1. Cr3Rh4 in I4/mmm, no. 139, (100) slab, 3.9 Å thick: HSE06 hybrid DFT calculated band-gap energy 0.00 eV
2. Mo4S7Te in P3m1, no. 156, neutral missing S atom (V_S) (site 3 of 7), pure-element reservoirs, 36-atom supercell: MACE-MPA-0+D3(BJ) (machine-learned potential) formation enthalpy 3.01 eV
3. Zr2Ti4MoN7 in C2/m, no. 12, (100) slab, 9.6 Å thick: r2SCAN meta-GGA average DOS within approximately ±0.2 eV of the Fermi level 0.474 states/eV per atom
4. Bi2Sb2Te3Se3, freestanding sheet: WC electron affinity χ 4.94 eV
5. TiNb4WC4 in P-1, no. 2, neutral missing Nb atom (V_Nb) (site 2 of 2), calculated in a cell of 30 atoms: r2SCAN meta-GGA average DOS within approximately ±0.4 eV of the Fermi level 0.373 states/eV per atom
6. FeCo6Pd in P3m1, no. 156, (11-20) slab, 5.0 Å thick: HSE12 maximum site-projected spin moment 3.269 μ_B
7. TiVMoCo in P4mm, no. 99, Cu incorporated on the Co sublattice (Cu_Co), on 1 of 8 sublattice sites: HSE06 hybrid DFT (remark: doubtful: it includes the strain energy of another functional's geometry) ΔE_sub -0.03 eV
8. Mg2Rh3In in Cmmm, no. 65: DFT (PBEsol) (remark: without LO-TO splitting) top zone-centre optical mode 311 1/cm
9. La4InTe3 in I4/mmm, Zn substituting for In, 1 in 4: r2SCAN meta-GGA ΔE_sub 0.95 eV
10. Sr4CaTe5 in I4/mmm, no. 139, (110) slab, 9.8 Å thick: HSE06 hybrid DFT average nearest-neighbor distance ⟨dNN⟩ 3.249 Å, film thickness measured between the outermost atomic centers 6.796 Å, smallest interatomic separation 3.088 Å
11. indium(I) selenide in P-3m1, no. 164, (10-10) slab, 10.5 Å thick: DFT-LDA calculated band-gap energy 0.00 eV
12. Ni5GaSe2 in I4/mmm: r2SCAN+rVV10 average DOS within approximately ±0.2 eV of the Fermi level 0.508 states/eV per atom
13. LiC2HO2 in P-1, no. 2, (010) slab, 14.1 Å thick: optB88-vdW electron affinity χ 3.68 eV
14. ScZnSn in Pnma, no. 62, (010) slab, 8.6 Å thick: r2SCAN+D3(BJ)-ATM workfunction 4.30 eV
15. Hf3PtAl3Ge2 in P-62m, (10-10) surface, 11.7 Å film: SG4 (remark: doubtful: it includes the strain energy of another functional's geometry) specific surface energy 1.57 J m⁻²
16. Ba2Mg6In in C2/m, no. 12, (100) slab, 5.3 Å thick: optB88-vdW average DOS within approximately ±0.2 eV of the Fermi level 0.828 states/eV per atom
17. BiSO3F in P21/m: r2SCAN meta-GGA lowest zone-center optical phonon frequency (negative if imaginary) 35.42 1/cm
18. Y2Ni6B in Fm-3m, (111) surface, 4.5 Å film: WC (remark: doubtful: it includes the strain energy of another functional's geometry) specific surface energy 1.48 J m⁻²
19. TaMoAs2 in P-3m1, Nb substituting for Mo, 1 in 9: HSE06 hybrid DFT average DOS within approximately ±0.4 eV of the Fermi level 0.339 states/eV per atom
20. MgZrRh in P4/nmm, no. 129, (100) slab, 16.2 Å thick: r2SCAN meta-GGA average DOS within approximately ±0.2 eV of the Fermi level 0.606 states/eV per atom
21. Ba6Zn6Ge3Sn2Si in P-62m: BLYP (remark: doubtful: it includes the strain energy of another functional's geometry) formation enthalpy -0.59 eV/atom
22. Hf4GePN2 in P-6m2, no. 187, (11-20) slab, 4.9 Å thick: v2-sregTM workfunction 3.64 eV
23. Ir6Al2B, film, in (111) orientation,, thickness t ≈ 9 Å (ordered-cell indices), Cd substitution at the outermost Al sites: HSEsol average DOS within approximately ±0.2 eV of the Fermi level 0.604 states/eV per atom
24. Ca6Pd2Ge in P31m, neutral Pd vacancy, 27-atom cell: r2SCAN meta-GGA average DOS within approximately ±0.4 eV of the Fermi level 0.570 states/eV per atom
25. Au2In2SnBi in R3m, no. 160, (11-20) slab, 6.9 Å thick: HSEsol workfunction 4.34 eV
26. Ru2CoNi2Al3 in R3m, no. 160, neutral Ni-on-Co antisite defect (Ni_Co), calculated in a cell of 32 atoms: r2SCAN meta-GGA average outward displacement of the defect's nearest neighbors 0.000 Å, displacement d_max of the most displaced host atom 0.016 Å
27. CoAuSn6 in R-3, no. 148: PET-OMat-S (machine-learned potential) Hill shear modulus 15.77 GPa, modulus of elasticity (Hill average) 43.28 GPa, elastic tensor component C11 86.13 GPa, elastic tensor component C12 57.07 GPa, elastic tensor component C13 47.22 GPa, elastic tensor component C33 55.59 GPa
28. VCo2Si3 in R3m, Ir substituting for Co (next to 5 Si and 3 V), 1 in 8: AM05 (remark: doubtful: it includes the strain energy of another functional's geometry) ΔE_sub 0.28 eV
29. V7Ru in I4/mmm, (100) surface, 10.5 Å film: DFT (PBEsol) specific surface energy 2.90 J m⁻²
30. Cu2Al5 in R-3m, no. 166: HSE06 hybrid DFT average DOS within approximately ±0.4 eV of the Fermi level 0.291 states/eV per atom
31. Ba2NbO4 in I4/mmm, no. 139, (001) slab, 13.2 Å thick: MACE-MPA-0 (machine-learned potential) specific surface energy 0.31 J m⁻²
32. Ba2CuAg3O4 in C2/m, no. 12: DFT (PBEsol) V/N 17.7 Å3/atom